Calculated properties

GGA-PBE predicts that OsAs2 (space group Pnnm, orthorhombic) (fixed FeAs2 cell) has an average nearest-neighbor distance ⟨dNN⟩ of 2.362 Å and a mean Os-site bond distance (CN = 6) of 2.401 Å. GGA-PBE gives CaTiO3 (space group Pm-3m) (on the lattice of SrTiO3) an average nearest-neighbor distance ⟨dNN⟩ of 2.134 Å and a mean Ca-site bond distance (CN = 12) of 2.787 Å. rev-vdW-DF2 gives PbSnBr4 (space group C2/m, monoclinic) (fixed PbSnCl4 cell) an average nearest-neighbor distance ⟨dNN⟩ of 2.948 Å and a mean Br-site bond distance (CN = 3) of 2.963 Å. GGA-PBE gives Na3Bi2PS6 (space group P-3m1, trigonal) (fixed Cu3Bi2PS6 cell) an average nearest-neighbor distance ⟨dNN⟩ of 2.618 Å and a mean Na-site bond distance (CN = 6) of 2.650 Å. GGA-PBE predicts that delafossite copper(I) chromite (fixed PdCrO2 cell) has an average nearest-neighbor distance ⟨dNN⟩ of 1.969 Å and a mean Cu-site bond distance (CN = 2) of 1.952 Å. GGA-PBEsol gives a sheet of Sn2WCrS8 (+3% biaxial strain in its plane) an average nearest-neighbor distance ⟨dNN⟩ of 2.292 Å, a height difference Δz between the highest and lowest atoms of 8.810 Å, a shortest Sn–neighbor distance in the first coordination shell of 2.498 Å and a distance from tin to the furthest atom in its first coordination sphere of 2.521 Å. GGA-PBEsol predicts that InGaAl2N4 (space group P-42m, tetragonal) (strained +4.5% in shear between [110] and [001]) has an average nearest-neighbor distance ⟨dNN⟩ of 1.934 Å, a shortest Al–neighbor distance in the first coordination shell of 1.899 Å and a distance from aluminum to the furthest atom in its first coordination sphere of 1.928 Å. GGA-PBE gives ZnHgTe2 (space group R3m, rhombohedral) (biaxially strained by +2% in the (0001) plane, cell otherwise fixed) an average nearest-neighbor distance ⟨dNN⟩ of 2.754 Å, a shortest Te–neighbor distance in the first coordination shell of 2.684 Å and a distance from tellurium to the furthest atom in its first coordination sphere of 2.877 Å. GGA-PBEsol predicts that a sheet of SnHfS4 (on the lattice of SnPtS4) has an average nearest-neighbor distance ⟨dNN⟩ of 2.533 Å, a height difference Δz between the highest and lowest atoms of 2.964 Å and a mean Hf-site bond distance (CN = 6) of 2.534 Å. r²SCAN gives In2AlPAs2 (space group Imm2) (+4.5% shear strain between [010] and [001]) an average nearest-neighbor distance ⟨dNN⟩ of 2.481 Å, a shortest As–neighbor distance in the first coordination shell of 2.429 Å and a distance from arsenic to the furthest atom in its first coordination sphere of 2.658 Å. GGA-PBEsol predicts that a nanosheet of Hf2S3Se has an average nearest-neighbor distance ⟨dNN⟩ of 2.543 Å, a height difference Δz between the highest and lowest atoms of 3.054 Å, a unit-cell edge length a of 3.619 Å, a b lattice parameter of 6.265 Å and a mean Hf-site bond distance (CN = 6) of 2.559 Å. GGA-PBEsol gives Pb2Si3C5 (space group R3m) (on the lattice of Sn2Si3C5) an average nearest-neighbor distance ⟨dNN⟩ of 1.936 Å and a mean Pb-site bond distance (CN = 4) of 2.139 Å. GGA-PBEsol gives a nanosheet of nickel(II) metavanadate (NiV2O6) (biaxial in-plane strain ε = +1%) an average nearest-neighbor distance ⟨dNN⟩ of 1.718 Å, a height difference Δz between the highest and lowest atoms of 6.031 Å, a shortest O–neighbor distance in the first coordination shell of 1.640 Å and a distance from oxygen to the furthest atom in its first coordination sphere of 1.787 Å. GGA-PBE predicts that hexagonal GST-124 (space group R-3m, rhombohedral) (strained +1.8% in shear between [11-20] and [1-100]) has an average nearest-neighbor distance ⟨dNN⟩ of 2.999 Å, a shortest Ge–neighbor distance in the first coordination shell of 2.979 Å and a distance from germanium to the furthest atom in its first coordination sphere of 2.997 Å. GGA-PBEsol gives MgPd3 (space group Pm-3m, cubic) (fixed MgPb3 cell) an average nearest-neighbor distance ⟨dNN⟩ of 3.399 Å and a mean Pd-site bond distance (CN = 12) of 3.399 Å. GGA-PBEsol predicts that half-Heusler MgCuSb (biaxially strained by +1.5% in the (001) plane, cell otherwise fixed) has an average nearest-neighbor distance ⟨dNN⟩ of 2.697 Å, a shortest Mg–neighbor distance in the first coordination shell of 2.697 Å and a distance from magnesium to the furthest atom in its first coordination sphere of 2.697 Å.